First-principles data

Formula  Space group  Theory  Real part of the dielectric function at 633 nm  ε_2 at 633 nm
Ca3MgZn4  P4/mmm  r²SCAN  -9.0  10
CoNiSb4  P2/m  r²SCAN  13  33
Zr3Pd4Ge4  Immm  r²SCAN  6.3  19
Cu3ZrSe4  Amm2  r²SCAN  8.6  12
Mg2Au4InSn  R-3m  r²SCAN  -30  23
RhPd2Pt  P63/mmc  r²SCAN  -22  22
Zr3Fe2In3  P-62m  r²SCAN  1.2  20
Ca2RhZn  P21/m  r²SCAN  -4.6  14
BaSr3Ni  Pm-3m  r²SCAN  -2.7  9.1
Rh2NbSn  I4/mmm  r²SCAN  12  21
Nb2NiSe2S4  C2/m  r²SCAN+rVV10  10  9.5
TiPdAuGa  F-43m  r²SCAN  8.4  13